DFT results

Within r2SCAN meta-GGA, Ru diffusion along the Σ11 [1-10] symmetric tilt boundary with a (113) boundary plane in fcc Cu (remark: this method missed its lab check) is found to have a migration barrier of the Ru_Cu–V_Cu complex in the [1-10] direction of 0.63 eV and a migration barrier of the Ru_Cu–V_Cu complex in the [33-2] direction of 1.09 eV.